Calculations on PtCr2O5 (space group Cmcm, #63) with PBE+U yield a lattice constant a of 3.982 Å, a lattice constant b of 9.703 Å and a lattice constant c of 9.965 Å.

With PBEsol, we obtain for CuAu-I ordered GaInAs2 (space group P-4m2) (+1% biaxial strain in the (001) plane) a lattice constant a of 4.190 Å, a lattice constant c of 5.843 Å, a density of 5.414 g/cm³, a mean distance to the nearest neighbour of 2.523 Å, a shortest distance from As to its first shell of neighbours of 2.490 Å and a longest distance from As to its first shell of neighbours of 2.621 Å.